1. CdHg2Zn3Se3S3 [Cm, No. 8], m/n superlattice, m = 1, n = 1: r2SCAN mean distance from Se to its 4 nearest neighbours 2.575 Å, mean distance from S to its 4 nearest neighbours 2.453 Å